Simulation summary

[PBEsol] orthorhombic ordered Ba₀.₅Sr₀.₅Al (Cmcm, No. 63): length of lattice vector a = 4.524 Å, b-axis lattice constant = 17.43 Å, c lattice constant = 7.755 Å, crystal density = 3.030 g cm⁻³, mean nearest-neighbour (NN) spacing = 3.037 Å, minimum nearest-neighbour distance = 2.592 Å
[EAM (force field)] monoclinic Fe₂CoPdNi₂ (C2/m, No. 12), (100) surface plane, thickness t = 11.3 Å: surface energy = 1.81 J/m^2
[HSE06] tetragonal Ga₂AsBi (I-42d, No. 122), (110) surface plane, thickness t = 14.9 Å: calculated energy band gap = 0.79 eV
[PBEsol] monoclinic Ca₃Y₃P₃TeS₂ (Cm, No. 8): direction-averaged hole mass m_h (harmonic mean) = 0.501 m0, polycrystalline shear modulus in the Voigt-Reuss-Hill approximation = 44.77 GPa, E_Hill = 109.5 GPa, highest Γ-point phonon frequency of the simulation cell = 314.1 1/cm, energy of mixing ΔE_mix (reference states: CaYPTe and CaYPS, both in space group R3m) = 23.73 meV atom⁻¹, Poisson's ratio (Voigt–Reuss–Hill average) = 0.223